Computed values

- Hf4C2SiGe [P-6m2], neutral Ge-on-C antisite, 32-atom cell: HSE12 electronic density of states near the Fermi level (within about 0.4 eV) 0.282 states/eV per atom
- Sn3GeSe4(110) surface [P2/c], 10.5 Å thick film: PBEsol IP 4.18 eV
- ULiN2 [I4_1/amd]: PBEsol+SOC (remark: doubtful) electronic density of states near the Fermi level (within about 0.2 eV) 1.139 states/eV per atom, maximum atom-resolved spin moment 0.590 μ_B, maximum magnitude of the site-projected orbital moment 0.647 μ_B
- BaSbAs(11-20) surface [P3m1], 14.4 Å thick film: r2SCAN electronic density of states near the Fermi level (within about 0.2 eV) 0.435 states/eV per atom
- TaAlBa2O6 [Fm-3m], neutral oxygen monovacancy (VO), 40 atoms per supercell, pure elements as reference: PBEsol formation energy E_f 6.61 eV
- MnBiSe2Br [Pnma]: HSEsol (remark: not the ground state) calculated band gap 1.79 eV
- Sc7Y7Te2Se12 [R3], far configuration: r2SCAN+SOC (remark: doubtful: it includes the strain energy of another functional's geometry) energy change ΔE on forming the pair from isolated defects -0.059 eV
- TiWTa2C4 [I-4m2]: PET-MAD-S 1.6 (machine-learned potential) (remark: without LO-TO splitting) maximum zone-center phonon frequency (no LO-TO splitting) 625 cm⁻¹